{"compound": "gaseous Si(SiH3)Cl3", "system": "name: trichloro(silyl)silane", "method": "G0W0@ωB97X-D3(BJ)//ωB97X-D3(BJ)", "remark": "not checked against measurements", "ionisation energy of occupied level 10, counted from the highest, degenerate levels grouped [eV]": 25.4, "ionisation energy of occupied level 11, counted from the highest, degenerate levels grouped [eV]": 26.4}
{"compound": "gaseous SiOClBr", "system": "name: bromochlorooxosilicon", "method": "G0W0@ωB97X-D3(BJ)//ωB97X-D3(BJ)", "remark": "not checked against measurements", "ionisation energy of occupied level 10, counted from the highest, degenerate levels grouped [eV]": 25.7, "ionisation energy of occupied level 11, counted from the highest, degenerate levels grouped [eV]": 26.9, "ionisation energy of occupied level 12, counted from the highest, degenerate levels grouped [eV]": 29.1}